Simulation summary

At the r2SCAN+rVV10 with HSE06 band edges level, a cubic gallium arsenide (110)/tetragonal lanthanum copper oxysulfide (102) stack shows a valence band offset ΔEv (positive if lower in the substrate) of 0.57 eV and a conduction band offset ΔEc (positive if lower in the substrate) of -0.98 eV.

According to r2SCAN+rVV10, a tetragonal cadmium silicon arsenide (101)/tetragonal silver gallium selenide (101) stack, lattice match 2 (remark: this method missed its lab check) has a valence band offset ΔEv (positive if lower in the substrate) of 0.63 eV and a conduction band offset ΔEc (positive if lower in the substrate) of 0.92 eV.